Simulation summary

With r²SCAN, we obtain for HoCoSi2 [Cmcm] an rms displacement of Ho along the a axis at 298 K of 0.071 angstrom, a √⟨u_b²⟩ of Ho at 298 K of 0.073 angstrom, a square root of the c-axis mean-square displacement (MSD) of Ho at 298 K of 0.072 angstrom, an rms displacement of Co along the a axis at 298 K of 0.079 angstrom, a √⟨u_b²⟩ of Co at 298 K of 0.073 angstrom and a square root of the c-axis mean-square displacement (MSD) of Co at 298 K of 0.076 angstrom.
Calculations on NaTiSi2O6 [P-1] with r²SCAN+U yield an rms displacement of Na along the a axis at 298 K of 0.114 angstrom, a √⟨u_b²⟩ of Na at 298 K of 0.123 angstrom, a square root of the c-axis mean-square displacement (MSD) of Na at 298 K of 0.129 angstrom, an rms displacement of Ti along the a axis at 298 K of 0.065 angstrom, a √⟨u_b²⟩ of Ti at 298 K of 0.065 angstrom and a square root of the c-axis mean-square displacement (MSD) of Ti at 298 K of 0.064 angstrom.
With r²SCAN+U, we obtain for Rb2V3O8 [P4bm] a square root of the c-axis mean-square displacement (MSD) of Rb at 298 K of 0.145 angstrom, an rms thermal displacement of Rb atoms normal to the c axis at 298 K of 0.186 angstrom, a square root of the c-axis mean-square displacement (MSD) of V at 298 K of 0.132 angstrom, an rms thermal displacement of V atoms normal to the c axis at 298 K of 0.088 angstrom, a square root of the c-axis mean-square displacement (MSD) of O at 298 K of 0.157 angstrom and an rms thermal displacement of O atoms normal to the c axis at 298 K of 0.138 angstrom.
With r²SCAN+U, we obtain for VSF3 [P21/c] an rms displacement of V along the a axis at 298 K of 0.108 angstrom, a √⟨u_b²⟩ of V at 298 K of 0.103 angstrom, a square root of the c-axis mean-square displacement (MSD) of V at 298 K of 0.101 angstrom, an rms displacement of S along the a axis at 298 K of 0.124 angstrom, a √⟨u_b²⟩ of S at 298 K of 0.125 angstrom and a square root of the c-axis mean-square displacement (MSD) of S at 298 K of 0.109 angstrom.
With r²SCAN, we obtain for Cs2RbF3 [I4/mmm] a square root of the c-axis mean-square displacement (MSD) of Cs at 298 K of 0.153 angstrom, an rms thermal displacement of Cs atoms normal to the c axis at 298 K of 0.145 angstrom, a square root of the c-axis mean-square displacement (MSD) of Rb at 298 K of 0.142 angstrom, an rms thermal displacement of Rb atoms normal to the c axis at 298 K of 0.168 angstrom, a square root of the c-axis mean-square displacement (MSD) of F at 298 K of 0.165 angstrom and an rms thermal displacement of F atoms normal to the c axis at 298 K of 0.169 angstrom.
Calculations on BaP3 [C2/m] with r²SCAN+rVV10 yield an rms displacement of Ba along the a axis at 298 K of 0.102 angstrom, a √⟨u_b²⟩ of Ba at 298 K of 0.109 angstrom, a square root of the c-axis mean-square displacement (MSD) of Ba at 298 K of 0.102 angstrom, an rms displacement of P along the a axis at 298 K of 0.103 angstrom, a √⟨u_b²⟩ of P at 298 K of 0.096 angstrom and a square root of the c-axis mean-square displacement (MSD) of P at 298 K of 0.101 angstrom.
With r²SCAN, we obtain for Ni3Pt [I4/mmm] a square root of the c-axis mean-square displacement (MSD) of Ni at 298 K of 0.070 angstrom, an rms thermal displacement of Ni atoms normal to the c axis at 298 K of 0.070 angstrom, a square root of the c-axis mean-square displacement (MSD) of Pt at 298 K of 0.063 angstrom and an rms thermal displacement of Pt atoms normal to the c axis at 298 K of 0.062 angstrom.
Calculations on Ba2Cu(AsO4)2 [C2/m] with r²SCAN yield an rms displacement of As along the a axis at 298 K of 0.083 angstrom, a √⟨u_b²⟩ of As at 298 K of 0.088 angstrom, a square root of the c-axis mean-square displacement (MSD) of As at 298 K of 0.092 angstrom, an rms displacement of O along the a axis at 298 K of 0.104 angstrom, a √⟨u_b²⟩ of O at 298 K of 0.127 angstrom and a square root of the c-axis mean-square displacement (MSD) of O at 298 K of 0.125 angstrom.
Calculations on BaIn(BO3)F2 [P63/m] with r²SCAN yield a square root of the c-axis mean-square displacement (MSD) of Ba at 298 K of 0.098 angstrom, an rms thermal displacement of Ba atoms normal to the c axis at 298 K of 0.106 angstrom, a square root of the c-axis mean-square displacement (MSD) of In at 298 K of 0.086 angstrom, an rms thermal displacement of In atoms normal to the c axis at 298 K of 0.093 angstrom, a square root of the c-axis mean-square displacement (MSD) of B at 298 K of 0.107 angstrom and an rms thermal displacement of B atoms normal to the c axis at 298 K of 0.081 angstrom.
Calculations on NdAlGe2O7 [P21/c] with r²SCAN yield an rms displacement of Ge along the a axis at 298 K of 0.064 angstrom, a √⟨u_b²⟩ of Ge at 298 K of 0.054 angstrom, a square root of the c-axis mean-square displacement (MSD) of Ge at 298 K of 0.065 angstrom, an rms displacement of O along the a axis at 298 K of 0.091 angstrom, a √⟨u_b²⟩ of O at 298 K of 0.074 angstrom and a square root of the c-axis mean-square displacement (MSD) of O at 298 K of 0.087 angstrom.
Calculations on CaIrTeO6 [P-31c] with r²SCAN yield a square root of the c-axis mean-square displacement (MSD) of O at 298 K of 0.090 angstrom and an rms thermal displacement of O atoms normal to the c axis at 298 K of 0.082 angstrom.
Calculations on SrCa2Se3 [P-3m1] with r²SCAN+rVV10 yield a square root of the c-axis mean-square displacement (MSD) of Sr at 298 K of 0.094 angstrom, an rms thermal displacement of Sr atoms normal to the c axis at 298 K of 0.090 angstrom, a square root of the c-axis mean-square displacement (MSD) of Ca at 298 K of 0.095 angstrom, an rms thermal displacement of Ca atoms normal to the c axis at 298 K of 0.095 angstrom, a square root of the c-axis mean-square displacement (MSD) of Se at 298 K of 0.091 angstrom and an rms thermal displacement of Se atoms normal to the c axis at 298 K of 0.091 angstrom.
With r²SCAN+U, we obtain for MnGaAlO4 [Cmcm] an rms displacement of Al along the a axis at 298 K of 0.075 angstrom, a √⟨u_b²⟩ of Al at 298 K of 0.065 angstrom, a square root of the c-axis mean-square displacement (MSD) of Al at 298 K of 0.072 angstrom, an rms displacement of O along the a axis at 298 K of 0.087 angstrom, a √⟨u_b²⟩ of O at 298 K of 0.073 angstrom and a square root of the c-axis mean-square displacement (MSD) of O at 298 K of 0.080 angstrom.
With r²SCAN, we obtain for G-La2Si2O7 [P21/c] an rms displacement of O along the a axis at 298 K of 0.105 angstrom, a √⟨u_b²⟩ of O at 298 K of 0.102 angstrom and a square root of the c-axis mean-square displacement (MSD) of O at 298 K of 0.096 angstrom.
Calculations on Ca4Bi2O9 [P-3c1] with r²SCAN yield a square root of the c-axis mean-square displacement (MSD) of Ca at 298 K of 0.083 angstrom, an rms thermal displacement of Ca atoms normal to the c axis at 298 K of 0.078 angstrom, a square root of the c-axis mean-square displacement (MSD) of Bi at 298 K of 0.066 angstrom, an rms thermal displacement of Bi atoms normal to the c axis at 298 K of 0.064 angstrom, a square root of the c-axis mean-square displacement (MSD) of O at 298 K of 0.090 angstrom and an rms thermal displacement of O atoms normal to the c axis at 298 K of 0.085 angstrom.
Calculations on Na6WP4 [P63mc] with r²SCAN yield a square root of the c-axis mean-square displacement (MSD) of Na at 298 K of 0.153 angstrom, an rms thermal displacement of Na atoms normal to the c axis at 298 K of 0.141 angstrom, a square root of the c-axis mean-square displacement (MSD) of W at 298 K of 0.094 angstrom, an rms thermal displacement of W atoms normal to the c axis at 298 K of 0.088 angstrom, a square root of the c-axis mean-square displacement (MSD) of P at 298 K of 0.119 angstrom and an rms thermal displacement of P atoms normal to the c axis at 298 K of 0.113 angstrom.
With r²SCAN, we obtain for Al2O3 [Pbca] an rms displacement of Al along the a axis at 298 K of 0.053 angstrom, a √⟨u_b²⟩ of Al at 298 K of 0.054 angstrom, a square root of the c-axis mean-square displacement (MSD) of Al at 298 K of 0.055 angstrom, an rms displacement of O along the a axis at 298 K of 0.055 angstrom, a √⟨u_b²⟩ of O at 298 K of 0.058 angstrom and a square root of the c-axis mean-square displacement (MSD) of O at 298 K of 0.057 angstrom.
With r²SCAN, we obtain for Y5ScN6 [C2/m] an rms displacement of N along the a axis at 298 K of 0.071 angstrom, a √⟨u_b²⟩ of N at 298 K of 0.072 angstrom and a square root of the c-axis mean-square displacement (MSD) of N at 298 K of 0.072 angstrom.
With r²SCAN, we obtain for RbBe2PH2 [Cmcm] an rms displacement of Rb along the a axis at 298 K of 0.152 angstrom, a √⟨u_b²⟩ of Rb at 298 K of 0.139 angstrom, a square root of the c-axis mean-square displacement (MSD) of Rb at 298 K of 0.148 angstrom, an rms displacement of Be along the a axis at 298 K of 0.117 angstrom, a √⟨u_b²⟩ of Be at 298 K of 0.135 angstrom and a square root of the c-axis mean-square displacement (MSD) of Be at 298 K of 0.099 angstrom.
With r²SCAN+rVV10, we obtain for CdBeTe2 [I-42d] a square root of the c-axis mean-square displacement (MSD) of Cd at 298 K of 0.135 angstrom, an rms thermal displacement of Cd atoms normal to the c axis at 298 K of 0.123 angstrom, a square root of the c-axis mean-square displacement (MSD) of Be at 298 K of 0.113 angstrom, an rms thermal displacement of Be atoms normal to the c axis at 298 K of 0.115 angstrom, a square root of the c-axis mean-square displacement (MSD) of Te at 298 K of 0.105 angstrom and an rms thermal displacement of Te atoms normal to the c axis at 298 K of 0.101 angstrom.
With r²SCAN+rVV10, we obtain for Rb2CaEuSb2 [P-4m2] a square root of the c-axis mean-square displacement (MSD) of Sb at 298 K of 0.133 angstrom and an rms thermal displacement of Sb atoms normal to the c axis at 298 K of 0.129 angstrom.
With r²SCAN+rVV10, we obtain for K2Mn3Te4 [Ibam] an rms displacement of Te along the a axis at 298 K of 0.138 angstrom, a √⟨u_b²⟩ of Te at 298 K of 0.139 angstrom and a square root of the c-axis mean-square displacement (MSD) of Te at 298 K of 0.136 angstrom.
Calculations on Rb2MoO2S2 [C2/c] with r²SCAN+rVV10 yield an rms displacement of O along the a axis at 298 K of 0.165 angstrom, a √⟨u_b²⟩ of O at 298 K of 0.155 angstrom, a square root of the c-axis mean-square displacement (MSD) of O at 298 K of 0.157 angstrom, an rms displacement of S along the a axis at 298 K of 0.176 angstrom, a √⟨u_b²⟩ of S at 298 K of 0.144 angstrom and a square root of the c-axis mean-square displacement (MSD) of S at 298 K of 0.142 angstrom.
Calculations on Zr2MoO4(PO4)2 [Pbcn] with r²SCAN yield an rms displacement of P along the a axis at 298 K of 0.069 angstrom, a √⟨u_b²⟩ of P at 298 K of 0.086 angstrom, a square root of the c-axis mean-square displacement (MSD) of P at 298 K of 0.081 angstrom, an rms displacement of O along the a axis at 298 K of 0.128 angstrom, a √⟨u_b²⟩ of O at 298 K of 0.133 angstrom and a square root of the c-axis mean-square displacement (MSD) of O at 298 K of 0.126 angstrom.